Simulation summary

## K2SeS2 (#36)
PBE+D4 results
remark: doubtful: it includes the strain energy of another functional's geometry
enthalpy of mixing ΔH_mix from the Cmc21 end members K2S3 and K2Se3: -4.785 meV per atom

## K4Se5S (Cm)
PBE+D4 results
remark: doubtful: it includes the strain energy of another functional's geometry
enthalpy of mixing ΔH_mix from the Cmc21 end members K2S3 and K2Se3: 19.21 meV per atom